Computed values

GGA-PBEsol gives ordered Sr$_{0.5}$Ca$_{0.5}$TaO$_3$ [I$\bar{4}$2m, tetragonal] (+1.5% biaxial strain in the (110) plane) a strain along the (110) plane normal of -0.619 %.